{"formula": "4H-SiC(0001), with one H on each top Si atom", "case": "MoOCl4 adsorbed, 0.98 nm² cell", "xc": "rev-vdW-DF2//r2SCAN+rVV10", "remark": "not checked against measurements; an electron probably moves on adsorption; on the hexagonally stacked one of this polytype's two terraces", "adsorption energy of the intact molecule, negative when bound [eV]": -0.39}
{"formula": "Si(110)–SiO2 interface model 2", "case": "Si atom (bonded to 3 Si at 2.30 to 2.36 Å; 0.0 Å from the defect's centre; 1.8 Å into the Si from the interface) at a Si dangling bond (backed by three Si, a centre of the Pb family) (charge -1; 1.8 Å into the Si from the interface) in a stack", "xc": "HSE06 hybrid DFT", "remark": "one small model of the interface", "net charge on Si from ground-state IAO population analysis [e]": -0.28}
{"formula": "gaseous BCl3(OMe2)⁺", "case": "doublet, cation of: trichloro(dimethyl ether)boron", "xc": "ωB97X-D3(BJ)", "maximum Cl-B-O angle [°]": 114}
{"formula": "scission of BBB* into B2* and B* on the (011) face of PtSi terminated by Si (axes b < a < c)", "xc": "RPBE//rev-vdW-DF2", "remark": "not checked against measurements", "reaction energy with each species adsorbed separately [eV]": 0.83}
{"formula": "Ge substitutional at the Se site of freestanding single-layer InSe", "xc": "r2SCAN+rVV10", "remark": "not checked against measurements", "formation energy when neutral (from diamond-structure Ge and solid Se) [eV]": 2.98}
{"formula": "gas-phase dissociative ionization e⁻ + Ta(NEtMe)2 → Ta(NEtMe) + NEtMe⁺ (rearranged) + 2 e⁻", "xc": "PBE0-D3(BJ)//ωB97X-D3(BJ)", "remark": "not checked against measurements", "0 K thermochemical threshold energy [eV]": 9.17}
{"formula": "wurtzite-type AlN with gadolinium substituted on 8.33% of the cation sites", "case": "film orientation (0001), +1% biaxial strain, Al44Gd4N48 simulation cell, one quasi-random structure", "xc": "DFT (PBEsol)", "remark": "the same calculation in r2SCAN+rVV10 missed its lab check", "kt² [%]": 11.6}
{"formula": "gaseous Zr(NMe2)4(C2H4)", "xc": "PBE0-D3(BJ)", "shortest Zr-N bond in the coordination sphere of the central atom [Å]": 2.042, "longest Zr-N bond length, centre to ligand [Å]": 2.064, "shortest Zr-C bond in the coordination sphere of the central atom [Å]": 4.253, "longest Zr-C bond length, centre to ligand [Å]": 4.417, "IAO atomic charge at the Zr centre [e]": 1.38, "atoms-in-molecules (AIM) charge of the central Zr atom [e]": 2.39}
{"formula": "bare Ta(110)", "case": "ordered monolayer of the phosphonic acid C8H19O3P (R-PO(OH)2 → RPO3H* + ½ H2, R = octyl), 5.21 molecules per nm², 2 per cell", "xc": "optB88-vdW on rev-vdW-DF2 geometries", "remark": "not checked against measurements", "SAM formation energy per molecule vs the unfunctionalized surface and gas-phase precursor (negative if exothermic) [eV]": -3.86}
{"formula": "first TS in the Si-N bond-breaking reaction of OH⁻(aq) with the SiCN model cluster Si(OH)3-NHSi(CH3)3", "case": "3 further explicit waters, etchant at 1 mol/L, associative path; at this point: Si-O forms", "xc": "ωB97M-V/SMD//B3LYP-D4", "Wiberg bond index (WBI) for the Si-N bond to the departing group": 0.74, "partial charge on the central Si from IAO population analysis [e]": 1.84, "IAO charge on the leaving N [e]": -1.17, "Si-O Wiberg bond order (forming bond)": 0.22}
{"formula": "the reaction Mo(NH)(CO)2* → Mo(CO)2* + NH* on Mo/N-terminated β-Mo2N(001)", "xc": "harmonic transition-state theory on r2SCAN+rVV10//rev-vdW-DF2", "remark": "the same calculation in rev-vdW-DF2 missed its lab check on barriers; the surface itself rearranges", "300 °C reverse rate constant per site at unit coverages, log10(k/s⁻¹)": 4.1}
{"formula": "a-Si3N4 surface bearing 4.3 NH2 groups and 4.3 NH groups per nm²", "case": "reaction N-H* + MoCl5 → N-MoCl4* + HCl at a full inhibitor layer of trichloro(propyl)silane (bound by Si(nPr)Cl3 + H* → SiC3H7Cl2* + HCl; 2.6 per nm²), surface cell area 1.16 nm²", "xc": "optB88-vdW//r2SCAN+rVV10", "remark": "not checked against measurements; from a constrained structure, not a true saddle; its edge-sharing tetrahedra may be unusually reactive; one patch of a glass that a learned potential made; the slab has a lower form", "TS energy relative to separated reactants [eV]": 1.06, "ΔE‡ (from the adsorbed state) [eV]": 2.02, "inhibitor-induced shift in transition-state energy (inhibited minus uninhibited surface, each at its best site) [eV]": 2.08}
{"formula": "gaseous Rh(thd)(CO)", "case": "name: carbonyl(2,2,6,6-tetramethyl-3,5-heptanedionato)rhodium", "xc": "ωB97X-D3(BJ)", "shortest centre–ligand Rh–O bond distance [Å]": 1.978, "maximum centre-to-ligand Rh–O distance [Å]": 1.989, "center–ligand internuclear distance R(Rh–C) [Å]": 1.851, "smallest ∠(C–Rh–O) [°]": 90, "maximum C-Rh-O angle [°]": 177, "∠O–Rh–O [°]": 93}
{"formula": "amorphous phase of AlN", "case": "reaction Al-N + NH3 → Al-NH2 + H-N of one molecule with one Al-N bond, one typical reaction site, bond length 1.9 Å, first shell of the attacked Al: 4 N, of the leaving N: 4 Al at 112°, 116° and 121° to the bond", "xc": "PBE0-D3(BJ) on r2SCAN+rVV10 geometries", "remark": "a learned potential made the glass; the attacked bond doesn't fully break", "computed zone-centre energy gap of the cell at the reaction's saddle point [eV]": 4.42, "computed band gap Eg of the simulation cell (Γ point, product) [eV]": 4.60}
{"formula": "Al2Ti", "sg": "#65", "case": "0.2 atomic percent excess aluminum, in the setting with a shorter than b", "xc": "PBEsol + dilute-defect thermodynamics", "remark": "the same calculation in r2SCAN missed its lab check on diffusion in compounds; a lower path may exist; may not be converged with the cell's size", "c-axis effective activation energy for diffusion mediated by Ti interstitials at 300 °C, E_f + Em [eV]": 6.26}
{"formula": "surface reaction CH3C(O)2CHC(CH3)O(ads) + O(ads) → CH3C(O)2CHC(CH2)O(ads) + OH(ads) on Ru(10-15)", "xc": "RPBE//rev-vdW-DF2", "activation energy relative to the separately adsorbed reactants [eV]": 1.27}
{"formula": "gas-phase ion-pair dissociation e⁻ + AlH2Br → AlH2⁺ + Br⁻ + e⁻", "xc": "r2SCAN-D4//ωB97X-D3(BJ)", "remark": "not checked against measurements", "0 K thermochemical threshold energy [eV]": 8.34}
{"formula": "gas-phase dissociative electron attachment e⁻ + C6HF5 → C6HF4 (SMILES Fc1[c]cc(F)c(F)c1F) + F⁻", "case": "parent molecule: pentafluorobenzene", "xc": "B2GP-PLYP-D3(BJ)//ωB97X-D3(BJ)", "remark": "not checked against measurements", "0 K thermochemical threshold energy [eV]": 1.93}
{"formula": "second transition state in the aqueous cleavage of the Si-O bond of Si(OH)3-OB(OH)2 (a cluster model of borosilicate glass) by HF with H3O⁺", "case": "3 further explicit waters, etchant at 1 mol/L, its parts already together, associative path; at this point: Si-O breaks and 2 H transfers", "xc": "ωB97M-V/SMD//B3LYP-D4", "Wiberg bond index (WBI) for the Si-O bond to the departing group": 0.41, "partial charge on the central Si from IAO population analysis [e]": 1.95, "IAO charge on the leaving O [e]": -0.77}
{"formula": "clean NiSi(010) (Pnma setting, b the shortest axis)", "case": "surface Si atom (bonded to 4 Ni, and to O of the adsorbate; 0.1 Å above the adsorbate-free surface's top heavy atom; one of 2 alike) beside reacted O2 (split into 2 × O (on Si)), adsorption density 0.89 nm⁻²", "xc": "r2SCAN on r2SCAN+rVV10 geometries", "remark": "the thin slab distorts; the surface is metastable, as it has a lower form; other products may be lower", "Bader effective charge of silicon in the ground state [e]": 1.13, "Bader charge of Si with the core hole (hole charge included) [e]": 0.50}
{"formula": "HF adsorbate on non-crystalline SiO2 with an areal density of 4.1 OH groups per nm²", "case": "molecular adsorption, coverage 0.69 nm⁻²", "xc": "r2SCAN+rVV10", "remark": "one small patch, and a learned potential made the glass; the surface is metastable, as it has a lower form", "deformation energy of the substrate [eV]": 0.07, "adsorbate deformation energy [eV]": 0.04, "E_int between the deformed adsorbate and surface [eV]": -0.84, "nonlocal vdW term of the adsorption energy [eV]": -0.07, "ΔZPE of adsorption [eV]": 0.08, "highest harmonic ν̃ of the adsorbate [1/cm]": 3288}
{"formula": "HF2⁻-induced splitting of Ga(OH)2(H2O)-PH2 (GaP model cluster) at its Ga–P bond under aqueous conditions", "case": "3 added explicit waters, c(etchant) = 1 mol/L, via initial addition of the new group to the metal", "xc": "ωB97M-V/SMD//B3LYP-D4", "remark": "this method missed its lab check; includes the metal's uptake of water; the metal may hold too few waters", "electronic complexation energy (reactant complex minus separated reactants) [kJ mol⁻¹]": -76.1, "relative electronic energy of TS1 (Ga–F formation and H transfer, separated reactants set to zero) [kJ mol⁻¹]": -50.1, "ΔE_elec of Int1 (incoming non-aqua ligand coordinated to the metal, bond not yet cleaved) relative to infinitely separated reactants [kJ mol⁻¹]": -94.1, "TS2 electronic energy (H transfer, vs. free reactants) [kJ mol⁻¹]": -32.8, "electronic energy, with respect to the isolated reactants, of the second intermediate with the bond unbroken and a new group other than H2O bound to the metal centre [kJ mol⁻¹]": -73.6, "relative electronic energy of TS3 (Ga-P scission, separated reactants set to zero) [kJ mol⁻¹]": -75.9}
{"formula": "the reactant complex of the gas-phase ligand exchange WH2Cp2 + Zn(C2H5)2 → WH(C2H5)Cp2 + ZnH(C2H5)", "case": "singlet", "xc": "PBE0-D3(BJ)//ωB97X-D3(BJ)", "remark": "not checked against measurements", "enthalpy at 298 K with respect to the infinitely separated reactants [kJ mol⁻¹]": -44.0}
{"formula": "hydroxylated monoclinic HfO2(001), with 7.6 bridging OH per nm²", "case": "reaction O-H* + AlMe2(OiPr) → O-AlMe(OiPr)* + CH4 (first ligand exchange), cell area 1.06 nm²", "xc": "transition-state theory on HSE06-D3(BJ)//r2SCAN+rVV10", "remark": "r2SCAN+rVV10 missed its lab check on barriers", "decadic logarithm of the unimolecular rate constant (s⁻¹) for reaction of the adsorbed complex at 100 °C": 3.4, "decadic logarithm of the unimolecular rate constant (s⁻¹) for reaction of the adsorbed complex at 200 °C": 5.5, "decadic logarithm of the unimolecular rate constant (s⁻¹) for reaction of the adsorbed complex at 300 °C": 6.9, "decadic logarithm of the unimolecular rate constant (s⁻¹) for reaction of the adsorbed complex at 400 °C": 7.8}
{"formula": "c-BP", "case": "titanium substituting for boron, defect charge +1, Ti relaxes away from the ideal site", "xc": "r2SCAN meta-GGA", "interatomic distance from Ti to each of its 3 nearest P among the neighbours of Ti and of its original site [Å]": 2.23, "spring constant for stretching between titanium and each of the 3 closest phosphorus atoms adjacent to it or to its initial position [eV/Å²]": 16.1, "interatomic distance from Ti to each of its 3 nearest B among the neighbours of Ti and of its original site [Å]": 2.60, "spring constant for stretching between titanium and each of the 3 closest boron atoms adjacent to it or to its initial position [eV/Å²]": 1.3, "Ti–P distance (4th nearest P among the neighbors of Ti and of its original site) [Å]": 2.64, "longitudinal spring constant between titanium and its 4th nearest phosphorus atom among the neighbors of its relaxed and initial positions [eV/Å²]": 3.1}
{"formula": "the reaction AlH(N(CH3)2)* → AlH* + N(CH3)2* on W(110)", "xc": "rev-vdW-DF2", "remark": "this method missed its lab check", "forward activation barrier from the adsorbed reactant [eV]": 0.65}
{"formula": "cyclo[C(CH3)CH2CH2CH2CH2] adsorbed on Si-terminated ZrSi2(021) (axes c < a < b)", "xc": "optB88-vdW//rev-vdW-DF2", "remark": "the same calculation in rev-vdW-DF2 missed its lab check", "energy of formation from CH4(g) and H2(g) [eV]": 3.58}
{"formula": "beta-Ga2O3", "sg": "#12", "case": "phosphorus substituting for oxygen, threefold-coordinated O site (two tetrahedral Ga neighbors), +1 charge state, P relaxed off-site", "xc": "r2SCAN meta-GGA", "interatomic distance between P and the closest of the oxygen atoms neighboring it or its unrelaxed position [Å]": 1.73, "k_stretch(P–O) for the O closest to P among those adjacent to it or to its initial site [eV/Å²]": 13.0, "interatomic distance from P to each of its 2 nearest Ga among the neighbours of P and of its original site [Å]": 2.22, "spring constant for stretching between phosphorus and each of the 2 closest gallium atoms adjacent to it or to its initial position [eV/Å²]": 12.9, "interatomic distance from P to its 3rd nearest Ga among the neighbours of P and of its original site [Å]": 2.24, "P–Ga bond-stretching force constant (3rd closest Ga atom among the neighbours of P and of its original site) [eV/Å²]": 12.3}
{"formula": "gaseous IrI(CO)3", "case": "name: tricarbonyliodoiridium", "xc": "ωB97M-V//ωB97X-D3(BJ)", "carbon 2p content of the orbital containing the added electron in the relaxed negative ion [%]": 40, "iridium 5d content of the orbital containing the added electron in the relaxed negative ion [%]": 17, "oxygen 2p content of the orbital containing the added electron in the relaxed negative ion [%]": 17, "iodine 5p content of the orbital containing the added electron in the relaxed negative ion [%]": 9, "carbon 2s content of the orbital containing the added electron in the relaxed negative ion [%]": 7, "fraction of the relaxed anion's excess-electron orbital outside the occupied free-atom shells [%]": 10}
{"formula": "Cu", "sg": "#225", "case": "uniaxial tension along [100] superimposed on a constant hydrostatic pressure of 4 GPa, other stress components relaxed, stress and strain relative to the hydrostatic state", "xc": "r2SCAN meta-GGA", "remark": "past the first instability in r2SCAN", "relative change in volume ΔV/V0 under 40% tensile strain [%]": 21.7, "relative change in volume ΔV/V0 under 42.5% tensile strain [%]": 23.6, "relative change in volume ΔV/V0 under 45% tensile strain [%]": 25.4}
{"formula": "slab model of the tetragonal Hf0.5Zr0.5O2 (100) surface (P42/nmc, free-standing, 8 cation layers)", "case": "indexed on a 3.6 × 3.6 × 5.2 Å cell, Hf and Zr in alternate planes, in-plane lattice relaxed, with areas as cut, bare", "xc": "r2SCAN+rVV10", "remark": "not checked against measurements; the film left that phase as it relaxed, and what it became depends on the search", "average bond distance in metal layer 1 counting inward from the surface (mean of top and bottom) [Å]": 2.108, "average bond distance in metal layer 2 counting inward from the surface (mean of top and bottom) [Å]": 2.137, "average bond distance in metal layer 3 counting inward from the surface (mean of top and bottom) [Å]": 2.122, "average bond distance in metal layer 4 counting inward from the surface (mean of top and bottom) [Å]": 2.126}
{"formula": "gas-phase dissociative ionization e⁻ + TMDSO → (CH3)2SiHOSiH(CH2)CH3 + H⁺ + 2 e⁻", "case": "parent molecule: 1,1,3,3-tetramethyldisiloxane", "xc": "ωB97M-V//ωB97X-D3(BJ)", "remark": "not checked against measurements", "0 K thermochemical threshold energy [eV]": 17.77}